DFT results

intermetallic Hf4Pd [I4/mmm, No. 139] by PBEsol => net magnetic moment μ 0.00 μB/atom
ruthenium germanide (Ru3Ge) [Pnma, No. 62] by r²SCAN => net magnetic moment μ 0.00 μB/atom
intermetallic VMo2Cr [Fm-3m, No. 225] by r²SCAN => net magnetic moment μ 0.00 μB/atom
Ge3O5 [Pmn2_1, No. 31] by r²SCAN => net magnetic moment μ 0.00 μB/atom
zinc tin sulfide (ZnSnS) [P2_1, No. 4] by r2SCAN+rVV10 => net magnetic moment μ 0.00 μB/atom
Bi2Zr2O7 [Fd-3m] by r²SCAN => net magnetic moment μ 0.00 μB/atom
LiMo3Se3 [P-3] by r2SCAN+rVV10 => net magnetic moment μ 0.00 μB/atom
cobalt germanide (Co7Ge2) [C2/m, No. 12] by r²SCAN => net magnetic moment μ 1.33 μB/atom
yttrium vanadium iodide (YVI5) [P2/c, No. 13] by r2SCAN+U+rVV10 (remark: the magnetic order is undecided) => net magnetic moment μ 0.43 μB/atom
lead fluoride (Pb2F3) [P4/mmm, No. 123] by r2SCAN+rVV10 => net magnetic moment μ 0.00 μB/atom
nickel palladium selenide (NiPd6Se4) [P2_12_12, No. 18] by r²SCAN => net magnetic moment μ 0.00 μB/atom
cesium vanadium fluoride (CsVF3) [R-3m, No. 166] by r2SCAN+U => net magnetic moment μ 0.00 μB/atom
magnesium indium carbide (Mg2InC) [P3m1, No. 156] by r²SCAN => net magnetic moment μ 0.00 μB/atom
copper tin oxide (Cu2Sn2O5) [P4/mmm, No. 123] by r2SCAN+rVV10 => net magnetic moment μ 0.00 μB/atom
intermetallic Sc4NiZn [F-43m, No. 216] by r²SCAN => net magnetic moment μ 0.00 μB/atom
BaSr2Tc3O9 [P63/mmc] by HSE06 => net magnetic moment μ 0.00 μB/atom
X1-Sm2SiO5 by r2SCANh (remark: 4f moments left out) => net magnetic moment μ 0.00 μB/atom
barium strontium copper selenide (Ba3SrCu2Se4) [P3, No. 143] by r²SCAN => net magnetic moment μ 0.00 μB/atom
chromium nitride (Cr7N) [P4/mmm, No. 123] by r²SCAN => net magnetic moment μ 0.65 μB/atom
Cr8GaCd3AsS15 [Pm, No. 6] by r²SCAN => net magnetic moment μ 0.86 μB/atom
silver aluminum titanium oxide (AgAlTi2O6) [P31m, No. 157] by r²SCAN => net magnetic moment μ 0.00 μB/atom
calcite-type FeBO3 by r2SCAN+U => net magnetic moment μ 0.00 μB/atom
mercury beryllium oxide (HgBe3O4) [P1, No. 1] by r2SCAN+rVV10 => net magnetic moment μ 0.00 μB/atom
lanthanum platinum phosphide (LaPtP) [P6_3/mmc, No. 194] by r²SCAN => net magnetic moment μ 0.00 μB/atom
NiAs2S4 [P21/m] by r2SCAN+rVV10 => net magnetic moment μ 0.00 μB/atom
lanthanum scandium niobium sulfide (LaSc2NbS6) [Cmcm, No. 63] by r2SCAN+rVV10 => net magnetic moment μ 0.00 μB/atom
rubidium titanium fluoride (RbTiF4) [P4/nmm, No. 129] by r²SCAN => net magnetic moment μ 0.00 μB/atom
thiospinel Rh2CoS4 by r²SCAN => net magnetic moment μ 0.00 μB/atom
zirconium aluminum carbide (Zr5Al3C2) [P2_1/m, No. 11] by r²SCAN => net magnetic moment μ 0.00 μB/atom
lanthanum tantalum technetium oxide (LaTaTcO6) [C2/m, No. 12] by r²SCAN => net magnetic moment μ 0.00 μB/atom
TiTa2N2 [R-3m] by r²SCAN => net magnetic moment μ 0.00 μB/atom
intermetallic Cu6ZnSn [I4_1/amd, No. 141] by r²SCAN => net magnetic moment μ 0.00 μB/atom